Simulation summary

Task: estimate the ωB97X-D3(BJ) result for the gas-phase oxidative addition Ir(C2H4)(acac) + HI -> IrH(C2H4)(acac)I (acac = acetylacetonate) (acac: acetylacetonate).
Answer: Hirshfeld charge at the Ir center of the product 0.25 e

Q: What does ωB97X-D3(BJ) give for the gas-phase oxidative addition IrCp + HCl → IrHCpCl?
A: The Hirshfeld charge at the Ir center of the product is 0.14 e.